r²SCAN+rVV10//rev-vdW-DF2 gives cyclo[CCCH2CH2CH(O)CCHCH] adsorbed on Ir(100) (remark: the same calculation in rev-vdW-DF2 missed its lab check) a formation energy E_f with respect to gaseous H₂O, CH₄ and H₂ of 7.67 eV. optB88-vdW//rev-vdW-DF2 gives atomic hydrogen adsorbed on rhodium (111) with iodine preadsorbed at 5.0 atoms/nm² (1.01 nm² cell) (remark: the same calculation in rev-vdW-DF2 missed its lab check on clean surfaces) a formation energy referenced to gas-phase H₂ of -0.28 eV and a ΔE_ads relative to the clean surface (positive = weaker adsorption) of 0.18 eV.